{"compound": "L10 IrNb", "system": "tantalum dopant on an iridium site, 1 out of 16", "method": "SOGGA", "near-Fermi-level density of states (DOS, window half-width ≈ 0.4 eV) [states/eV per atom]": 0.739}
{"compound": "BaLa2Ru6Sb6", "space_group": "Fmmm", "method": "r2SCAN meta-GGA", "crystallographic density D_x [g/cm3]": 8.583, "mean nearest-neighbour distance [Å]": 2.762, "lattice parameter along the a axis [Å]": 6.325, "unit-cell parameter b [Å]": 11.29, "cell parameter along the c axis [Å]": 18.99, "average distance d_avg from Ba to the 16 nearest atoms [Å]": 3.575}
{"compound": "americium antimonide", "space_group": "R-3m, rhombohedral", "system": "lead dopant on an antimony site, 1 out of 14", "method": "DFT (PBEsol)", "lattice parameter along the a axis [Å]": 4.404, "cell parameter along the c axis [Å]": 10.81, "average distance from the dopant site to its 6 nearest neighbors [Å]": 3.192, "volumetric strain based on volume per atom [%]": 0.573}
{"compound": "Al2PAs", "space_group": "P1", "system": "neutral P vacancy (site 3 of 4), 32-atom cell, from the pure elements", "method": "r2SCAN meta-GGA", "E_form [eV]": 4.51}
{"compound": "In2NiIrMg4", "space_group": "P-6m2, hexagonal", "system": "manganese dopant on a magnesium site (next to 3 In, 3 Ir, 4 Mg and 1 Ni), 1 out of 16", "method": "SevenNet-l3i5 (machine-learned potential)", "ΔE_sub [eV]": 0.29}
{"compound": "Cu3Au-type Cu3Pd", "system": "chromium dopant on a copper site, 1 out of 24", "method": "PET-OMat-S (machine-learned potential)", "ΔE_sub [eV]": 0.65}
{"compound": "KLiBr2", "space_group": "Cmcm", "system": "(010) surface, 7.2 Å film", "method": "HSE06 hybrid DFT", "specific surface energy [J m-2]": 0.21}
{"compound": "ordered Cu3Ta0.5Nb0.5Se4", "space_group": "I-4m2, tetragonal", "system": "antimony dopant on a selenium site (next to 3 Cu and 1 Ta), 1 out of 16", "method": "HSE06 hybrid DFT", "remark": "doubtful: it includes the strain energy of another functional's geometry", "ΔE_sub [eV]": 2.42}